Computed values

r²SCAN on r²SCAN+rVV10 geometries run on pristine iridium (111) substrate, surface Ir atom (bonded to H and 9 Ir, and to Si of the adsorbate; 0.2 Å above the adsorbate-free surface's top heavy atom) beside reacted SiHMe3 (split into C3H9Si (on Ir) and H (on Ir)), coverage 0.98 per nm² (remark: other products may be lower) finished: Bader charge of Ir (ground state) = -0.47 e, Bader charge of Ir (with the core hole, counting its charge) = -0.58 e